Simulation summary

Within r2SCAN+rVV10, LaAlSiS$_{5}$ in Pbca, #61 is found to have a calculated least direct gap of 3.15 eV.
SrZrO$_{3}$ in R-3c, #167 was studied in HSE06, where its calculated least direct gap equals 5.37 eV.
TlAg2AsS4 in I-42m was studied in HSE06, where its calculated least direct gap equals 2.28 eV.
Cu3ZrO5 in P21 was studied in r2SCAN, where its calculated least direct gap equals 0.91 eV.